First-principles data

Task: estimate the HSE06 result for F$_{\mathrm{i}}$ in a-La$_{40}$O$_{60}$ (arithmetic mean over sites) (remark: this method missed its lab check; a learned potential made the glass).
Answer: vertical defect level above E$_{v}$, charge state 0 to -1 2.29 eV and vertical (Franck–Condon) 0 → -1 transition level below the CBM 2.44 eV